Simulation summary

At the the RPA on the rivals' mixture (on r²SCAN's orbitals) level, ScHf3N4 (Pm-3m) shows a RPA energy relative to competing phases of 9 meV/atom.